DFT results

According to ωB97X-D3(BJ), gaseous LaCl3(OMe2)⁻ (doublet, anion of: trichloro(dimethyl ether)lanthanum) has a largest chlorine–lanthanum–oxygen bond angle of 172 deg.